ZrNi2Cu (space group I4/mmm), (100) surface, 3.8 Å film by HSE03+SOC => density of states within about 0.2 eV of the Fermi level 0.722 states/eV per atom
Ca3IrSn3 (space group C2/m), (001) surface, 14.3 Å film by r2SCAN => density of states within about 0.2 eV of the Fermi level 0.595 states/eV per atom
tetragonal GaSn$_{2}$Sb (space group No. 122) by optB88-vdW => density of states within about 0.2 eV of the Fermi level 0.042 states/eV per atom
tetragonal Sr$_{5}$Ca(101) surface (space group No. 123), 13.2 Å slab by r2SCAN => density of states within about 0.2 eV of the Fermi level 1.479 states/eV per atom
trigonal Co$_{2}$In$_{3}$ (space group No. 164) by PBEsol => density of states within about 0.2 eV of the Fermi level 0.927 states/eV per atom, spin polarisation near the Fermi level -26.38 %, shear modulus (Hill average) 55.27 GPa, Young's modulus (Hill average) 143.1 GPa, elastic constant C11 182.6 GPa, elastic constant C12 92.24 GPa
monoclinic Ti$_{4}$CO$_{5}$(100) surface (space group No. 12), 6.1 Å slab by OFR2 (remark: doubtful) => density of states within about 0.2 eV of the Fermi level 0.404 states/eV per atom
rhombohedral Rh$_{3}$Sn$_{4}$ (space group No. 166) by PBEsol => density of states within about 0.2 eV of the Fermi level 0.439 states/eV per atom, shear modulus (Hill average) 43.16 GPa, Young's modulus (Hill average) 116.7 GPa, elastic constant C11 168.9 GPa, elastic constant C12 122.3 GPa, elastic constant C13 102.7 GPa
triclinic La$_{6}$CN$_{2}$(110) surface (space group No. 2), 9.2 Å slab by r2SCAN => density of states within about 0.2 eV of the Fermi level 0.907 states/eV per atom
CoPtCu4 (space group P-3m1), (10-10) surface, 6.7 Å film by optPBE-vdW => density of states within about 0.2 eV of the Fermi level 0.724 states/eV per atom, spin polarisation near the Fermi level -40.57 %, largest spin moment on one atom 1.663 μB
tetragonal Ba$_{2}$Ag(110) surface (space group No. 139), 11.5 Å slab by r2SCAN => density of states within about 0.2 eV of the Fermi level 1.116 states/eV per atom
tetragonal LaScRhSi$_{2}$(100) surface (space group No. 119), 8.3 Å slab by LDA => density of states within about 0.2 eV of the Fermi level 0.744 states/eV per atom
tetragonal LaPdGeP(100) surface (space group No. 129), 8.3 Å slab by vdW-DF-cx => density of states within about 0.2 eV of the Fermi level 0.471 states/eV per atom
tetragonal ZrTa$_{2}$Al$_{4}$(101) surface (space group No. 139), 12.6 Å slab by vdW-DF-cx => density of states within about 0.2 eV of the Fermi level 0.572 states/eV per atom
hexagonal CaZnGe(11$\bar{2}$0) surface (space group No. 194), 6.4 Å slab by r2SCAN+rVV10 (remark: doubtful) => density of states within about 0.2 eV of the Fermi level 0.495 states/eV per atom
monoclinic In$_{6}$Ga$_{2}$Bi(100) surface (space group No. 12), 9.6 Å slab by r2SCAN (remark: doubtful) => density of states within about 0.2 eV of the Fermi level 0.394 states/eV per atom
LaRhSn2 (space group Cmcm), (001) surface, 6.9 Å film by PBEsol => density of states within about 0.2 eV of the Fermi level 0.751 states/eV per atom